DFT results

[HSE06 on r2SCAN geometries] single Sn impurity atom in fluorosilicate glass (FSG) (SiOF) with 7% F, charge 0, mean over cells' lowest sites (remark: not checked against measurements; the glass is a bond-switching model): dissolution energy with respect to a free Sn atom = -0.16 eV
[ωB97M-V//ωB97X-D3(BJ)] the gas-phase dissociative electron attachment e⁻ + GaMe(OH)2 → Ga(OH)2 + CH3⁻ (remark: not checked against measurements): 0 K thermochemical limit for the reaction = 3.19 eV
[optB88-vdW on rev-vdW-DF2 geometries] Cu(111) (clean surface), ordered monolayer of the phosphonic acid C6H2F5O3P (R-PO(OH)2 → RPO3H* + ½ H2, R = pentafluorophenyl), 3.64 molecules per nm², 2 per cell (remark: not checked against measurements; noisy by about 0.05 eV): φ (uncoated substrate) = 5.06 eV
[r2SCAN-D4//ωB97X-D3(BJ)] gas-phase dissociative electron attachment e⁻ + Nb(NtBu)(NEt2)3 → Nb(NtBu)(NEt2)2⁻ + NEt2 (remark: not checked against measurements): 0 K thermochemical limit for the reaction = 2.99 eV
[r2SCAN+rVV10//rev-vdW-DF2] HCOO adsorbed on the Mo(110) surface (remark: the same calculation in rev-vdW-DF2 missed its lab check): formation energy E_f with respect to gaseous H2O, CH4 and H2 = -0.11 eV
[harmonic transition-state theory on rev-vdW-DF2] reaction HI* → H* + I* on Sc/Si-terminated ScSi(010) (axes c < a < b) (remark: this method missed its lab check on barriers; the saddle is mainly another motion than the bond's breaking): log10 k_fwd (s⁻¹) at 200 °C = 12.0, log10 k_fwd (s⁻¹) at 300 °C = 12.1, log10 k_fwd (s⁻¹) at 400 °C = 12.2, log10 of the reactive uptake coefficient per gas-surface collision at T = 300 °C = 0.0
[r2SCAN+rVV10] amorphous SiO2 (low density), one H2O molecule, at one cell's lowest site, centred 2.82 Å from the nearest atom of the undisturbed glass, closest contact H to O 2.32 Å (remark: not checked against measurements; the glass is a bond-switching model): energy of solution from the gas phase (negative if energetically favourable) = -0.48 eV, zero-point vibrational energy (ZPVE) correction to the solution energy = 0.07 eV
[DFT-r2SCAN] wurtzite AlN with Ga on 16.7% of the cation sites and Lu on 16.7% of the cation sites, stress-free, one quasi-random Al32Ga8Lu8N48 cell: basal-plane static dielectric constant at fixed strain = 8.95, clamped static relative permittivity along the c axis = 10.79
[DFT-r2SCAN] a-In2O3, hydroxyl's H at interstitial H (charge +1) (remark: such values missed their lab check, which had only other elements; a learned potential made the glass; some sites aren't minima in HSE06; some sites include a lasting rearrangement of the glass): mean magnitude of the ²H quadrupolar coupling constant C_Q over 16 sites = 0.239 MHz, lowest absolute value of C_Q(²H) across 16 sites = 0.108 MHz, maximum magnitude of the ²H quadrupolar coupling constant C_Q over 16 sites = 0.298 MHz, ²H NQCC (C_Q) magnitude scatter (1σ, N = 16 sites) = 0.050 MHz, size of the quadrupole coupling C_Q of ²H (mean over the 4 sites where its O is bonded to 2 In) = 0.234 MHz, size of the quadrupole coupling C_Q of ²H (mean over the 11 sites where its O is bonded to 3 In) = 0.237 MHz
[transition-state theory on PBE0-D3(BJ)] gas-phase reaction P(OMe)3 → PH(OMe)2 + HCHO (remark: not checked against measurements): log10 of the high-pressure-limit rate constant in s⁻¹ at 200 °C = -16.0, log10 of the high-pressure-limit rate constant in s⁻¹ at 300 °C = -11.0, log10 of the high-pressure-limit rate constant in s⁻¹ at 400 °C = -7.4
[B2GP-PLYP-D3(BJ)//ωB97X-D3(BJ)] the gas-phase dissociative electron attachment e⁻ + 1-C4H8 → C2H5⁻ + C2H3, parent molecule: 1-butene (remark: not checked against measurements): 0 K thermochemical limit for the reaction = 4.51 eV
[LAK on r2SCAN geometries] amorphous InGaZnO4 (cooled at 3 K/ps), O atom (bonded to 2 Ga and 2 Zn; 3.37 Å from the defect) at interstitial H (charge -1; as a hydroxyl; nearest metals Ga at 2.2 Å, In at 2.5 Å, Zn at 2.6 Å, Ga at 2.7 Å and Ga at 2.8 Å) (remark: such values missed their lab check; a learned potential made the glass; it may ionize in a larger cell; metals trap two of the electrons, and in HSE06 such forms are almost never as stable as charge +1; includes a lasting rearrangement of the glass): ¹⁷O quadrupolar coupling constant C_Q = 4.20 MHz
[ωB97M-V//ωB97X-D3(BJ)] the gas-phase dissociative ionization e⁻ + SnMe3(NHtBu) → SnMe2(NHtBu)⁺ + CH3 + 2 e⁻ (remark: not checked against measurements): 0 K thermochemical limit for the reaction = 8.84 eV
[HSE06-D3(BJ)//r2SCAN+rVV10] (0001) surface of β-Si3N4 covered by 6.0 NH2 and 6.0 NH per nm², reaction N-H* + SiMe3(NMe2) → N-SiMe2(NMe2)* + CH4 (first ligand exchange), 1.50 nm² cell (remark: not checked against measurements): adsorption energy of the reactant before it reacts (negative values mean binding) = -0.62 eV, reaction energy after desorption of the gaseous product, relative to the separated reactants = -1.19 eV, energy change from the separated reactants to the separated products, at the energetically preferred site found = -1.25 eV, reaction energy from separated reactants to adsorbed products, before desorption = -1.23 eV, E_des of the gaseous product = 0.04 eV
[DFT-r2SCAN] amorphous In-Ga-Zn oxide (In:Ga:Zn = 2:2:1), O atom (bonded to 2 In and 1 Ga; 3.84 Å from the defect) at interstitial H (charge -1; as a hydroxyl; nearest metals Ga at 2.4 Å, Zn at 2.4 Å, Ga at 2.6 Å, In at 2.8 Å and Zn at 2.9 Å) (remark: not checked against measurements; a learned potential made the glass; it may ionize in a larger cell; metals trap two of the electrons, and in HSE06 such forms are almost never as stable as charge +1; without the cell's charged background, about 0.2 eV higher per unit of positive charge; with the core hole its sign may differ): O 1s XPS binding energy shift (initial-state approximation) referenced to the mean of all O sites in the defect-free film = 0.03 eV, initial-state oxygen 1s core-electron binding energy minus that of the same atom without the defect = -0.09 eV
[harmonic transition-state theory on r2SCAN+rVV10//rev-vdW-DF2] the reaction H2O* → OH* + H* on Ir(111) precovered with 5.8 O per nm², 1.03 nm² cell (remark: the same calculation in rev-vdW-DF2 missed its lab check on clean surfaces' barriers): log10 k_fwd (s⁻¹) at 200 °C = 2.0, log10 k_fwd (s⁻¹) at 300 °C = 3.8, log10 k_fwd (s⁻¹) at 400 °C = 5.1, lg(k_rev/s⁻¹) at 300 °C, site-normalised, unit coverages = 6.9
[DD-PBE0 on r2SCAN+rVV10 geometries] perovskite-type CaHfO3, (110) film at -2% biaxial strain, space group Pnma (remark: not checked against measurements): calculated bandgap = 6.67 eV
[RPBE//rev-vdW-DF2] reaction Ta((CH3)3CN)(N(CH3)2)3* → Ta(CH3C(CH2)(CH3)N)(N(CH3)2)3* + H* on Al-terminated Al3Ta(110) (remark: the reactant is unbound in this method, so this means little): ETS − EIS, with the adsorbed reactant as initial state = 1.50 eV
[DFT-r2SCAN] a-In–Ga–Zn–O with cation ratio In:Ga:Zn = 2:1:2, O atom (bonded to 2 In and 2 Zn; 2.85 Å from the defect) at an O vacancy holding two H (charge +2; as one H on metal and a hydroxyl; the missing O was bonded to 3 In and 1 Ga; nearest metals Ga at 1.8 Å, In at 2.3 Å, In at 2.5 Å, In at 2.5 Å and Ga at 3.6 Å) (remark: such values missed their lab check; a learned potential made the glass; the sign means little, as η is near 1): ¹⁷O quadrupolar coupling constant C_Q = 1.16 MHz, electric field gradient asymmetry parameter = 0.98
[transition-state theory on optB88-vdW//r2SCAN+rVV10] bare TiN(100) slab, reaction WF6 → WF5* + F* at a full inhibitor layer of bis(dimethylamino)dimethylsilane (bound by SiMe2(NMe2)2 → SiC4H12N* + C2H6N*; 1.1 per nm²), 1.78 nm² cell, gas at 10 Pa (remark: not checked against measurements; with estimated vibrations): activation energy for reaction out of the adsorbed state from the Arrhenius equation at 400 °C = 0.71 eV, log10 k_fwd (k_fwd in s⁻¹, adsorbed reactant) at 400 °C = 8.0, lg(k_rev/s⁻¹), T = 400 °C = -0.4, log10 of the fraction of impinging molecules that react at 400 °C = 0.0
[DD-r2SCAN] 4H-SiC, (H_i + Al_Si) complex, in its lowest form at each charge (remark: the pair may not be bound; not checked against measurements): lowest principal value of the elastic dipole tensor for q = -2, EF = E_VBM (positive = expansive) = 5.7 eV, intermediate principal value of the elastic dipole tensor (positive = expansive) for charge state -2, Fermi level at the VBM = 6.6 eV, largest principal value of the elastic dipole tensor in charge state -2 with the Fermi level at the VBM (positive for lattice expansion) = 17.1 eV
[BEEF-vdW on rev-vdW-DF2 geometries] Ta(110) (clean surface), ordered monolayer of the phosphonic acid C6H7O3P (R-PO(OH)2 → RPO3H* + ½ H2, R = phenyl) (remark: not checked against measurements; a small difference, which magnifies errors; at one density or more, a proton has passed between the heads, so the equation gives their average form): ΔE_rxn per additional molecule for a coverage change from 4.35 to 5.21 nm⁻² (exothermic if negative) = 0.6 eV
[DFT-PBEsol] Al substituting for Si at the coincidence interface of Si-terminated CoSi2(111) with Ru(0001), one solute atom per 0.86 nm², matched at 7:13 surface cells, rotated by 5.2°, Ru strained by 2% and 2% (remark: the same calculation in r2SCAN missed its lab check; an idealized interface, with no sites tried inside the Ru; the conductor would break within itself first): effect of solute on work of separation, per solute atom, Rice-Wang (positive = cohesion-enhancing, negative = embrittling), Ru-side fracture surface carrying the solute = 1.79 eV
[ωB97M-V//ωB97X-D3(BJ)] the gas-phase dissociative ionization e⁻ + SiHBr2I → SiBr2I + H⁺ + 2 e⁻ (remark: not checked against measurements): 0 K thermochemical limit for the reaction = 17.13 eV
[LC-ωPBE-D3(BJ)/SMD//B3LYP-D4] hydrolytic cleavage of the silicon–germanium bond of the SiGe model compound SiH2F-GeH3 by H2O in an aqueous medium, 3 further explicit waters, in pure water, associative path (remark: this method missed its lab check; the change with temperature is unreliable; ωB97M-V's barriers for Ge and SiGe are far above those from measured etch rates): log10 of the per-bond transition state theory rate in s⁻¹ at 80 °C in pure H2O = -1.3, log10 of the per-bond transition state theory rate in s⁻¹ at 160 °C in pure H2O = -0.1
[transition-state theory on optB88-vdW//r2SCAN+rVV10] bare (110) face of tungsten, Si2Cl6 adsorbed on a full inhibitor layer of (dimethylamino)trimethylsilane (bound by SiMe3(NMe2) → SiC5H14N* + ½ H2; 2.0 per nm²), 1.48 nm² cell (remark: not checked against measurements; it binds more strongly between the inhibitors; with estimated vibrations): log10(k_des/s⁻¹) for molecular desorption at 250 °C = 11.7, log10(k_des/s⁻¹) for molecular desorption at 400 °C = 12.9
[HSE06 on r2SCAN+rVV10 geometries] anatase-phase TiO2 in which cerium replaces 1 of the titanium atoms in 8 formula units, stress-free (remark: the same calculation in r2SCAN+rVV10 missed its lab check; these methods wrongly put other TiO2 phases below rutile): total energy with respect to the rutile phase = -96.0 meV per formula unit
[HISS] an O vacancy near the interface of amorphous HfO2 on amorphous InGa3Zn2O8, 4.0 Å into the amorphous InGa3Zn2O8 from interface 2, at a site bonded to 1 Ga + 3 In, Fermi level at the VBM of amorphous InGa3Zn2O8, against O2 molecules (remark: one site in one model; includes a wider rearrangement of the stack; not converged with the cell's size; not checked against measurements): E^f (q = 0) = 2.94 eV
[DFT-HSE06] β-MoSi2 (P6222, No. 180), S_Si center (remark: this charge state isn't settled): minimum S–Mo interatomic distance in charge state +2 = 2.50 Å, magnitude of the S displacement from its lattice site for defect charge +2 = 0.02 Å, minimum S–Mo interatomic distance in charge state 0 = 2.40 Å, magnitude of the S displacement from its lattice site for defect charge 0 = 0.32 Å, minimum S–Si interatomic distance in charge state -2 = 2.32 Å, magnitude of the S displacement from its lattice site for defect charge -2 = 0.48 Å
[HSE06 on r2SCAN geometries] a-In–Ga–Zn–O with cation ratio In:Ga:Zn = 5:1:3, O atom (bonded to 2 In and 2 Zn; 2.63 Å from the defect) at interstitial H (charge -1; as H on metal; nearest metals Zn at 1.7 Å, In at 2.0 Å, In at 3.0 Å, Zn at 3.1 Å and In at 3.5 Å) (remark: such values missed their lab check; a learned potential made the glass; usually not the lowest form at this charge): ¹⁷O quadrupolar coupling constant C_Q = -3.10 MHz
[RPBE] θ-TaN(0001), with a full layer of NH in the places of the next N (remark: an idealized termination): work function φ = 2.87 eV
[r2SCAN+rVV10] P21/c Hf0.5Zr0.5O2 with 3.12% of the cations replaced by Pb, charge-balanced by O vacancies at 1.56% site concentration, stress-free, one quasi-random Zr16Hf15PbO63 cell: effective coordination number of O = 3.4, average first-shell bond length of O = 2.135 Å